When H2(ads) on CoSi2(110) with Co/Si termination is calculated with rev-vdW-DF2, the shortest H–Co bond length between adsorbate and surface is 1.65 Å and the intramolecular H–H bond length of the adsorbed species is 0.86 Å.

When SiH(NMe2)3 adsorbed on bare Co(0001) (intact molecule, surface coverage 1.19 nm^-2) is calculated with r²SCAN+rVV10 (remark: at best metastable, as a reacted form is lower in r2SCAN+rVV10), the shortest bond from adsorbate H to surface Co is 1.68 Å, the largest change in Si–H bond distance upon adsorption is 0.113 Å, the largest change in Si–N bond distance upon adsorption is -0.020 Å and the largest change in C–H bond distance upon adsorption is 0.014 Å.

When single-atom H adsorbate on the mixed Al+Co termination of CoAl(110) is calculated with rev-vdW-DF2, the shortest H–Co bond length between adsorbate and surface is 1.69 Å.

We ran rev-vdW-DF2 on Co(iPr-dad)2 adsorbed on Co/Si-terminated CoSi(100) (iPr-dad: 1,4-diisopropyl-1,4-diazabutadiene) (remark: an adsorbed state has a lower form, perhaps behind a barrier) and found that its shortest H–Co bond length between adsorbate and surface is 1.82 Å, its shortest N–Si bond length between adsorbate and surface is 2.05 Å, its shortest C–Co bond length between adsorbate and surface is 2.03 Å, its longest C–C bond in the adsorbed species is 1.53 Å, its max. Co-N bond length (adsorbate) is 1.97 Å and its max. C-N bond length (adsorbate) is 1.50 Å.